Calculated properties

Within r2SCAN-D4//ωB97X-D3(BJ), dissociative ionization of gas-phase ReCl4 by electron impact to give ReCl3⁺ + Cl + 2e⁻ (remark: not checked against measurements) is found to have a 0 K thermochemical limit for the reaction of 11.51 eV.
Within HSE06 ΔSCF on r2SCAN geometries, a Ga atom (neighbours O at 1.82, 1.83 and 1.85 Å; H at 1.63 Å; nearest metal Zn at 2.70 Å; 1.63 Å from the defect) at an O vacancy holding two H (charge +2; as one H on metal and a hydroxyl; the missing O was bonded to 1 In, 1 Ga and 1 Zn; nearest metals Zn at 1.9 Å, Ga at 2.0 Å, In at 2.5 Å, Ga at 2.7 Å and Ga at 3.1 Å) in glassy InGaZnO4 (remark: not checked against measurements; a learned potential made the glass; without the cell's charged background, about 0.2 eV higher per unit of positive charge) is found to have a ΔBE(Ga 2p) relative to the Ga mean in the defect-free film of 0.20 eV.
the reactant complex of the gas-phase abstraction Ru(C2H5)Cp(CO)2 + CH3 → Ru(CH3CH)Cp(CO)2 + CH4 (doublet state) was studied in PBE0-D3(BJ)//ωB97X-D3(BJ) (remark: not checked against measurements), where its enthalpy relative to the separated reactants at 298 K equals -3.2 kJ/mol.
Within G₀W₀@r2SCAN + r2SCAN relaxation energies, Pt on Ge's site in GeSi3 in P-4m2 (an ordered alloy) (remark: spin-orbit coupling matters here, and is left out; less sure for a partly filled d or f shell; a charge may not be stable; not converged with the cell's size; not checked against measurements) is found to have a (0/-1) CTL above the VBM of 0.90 eV.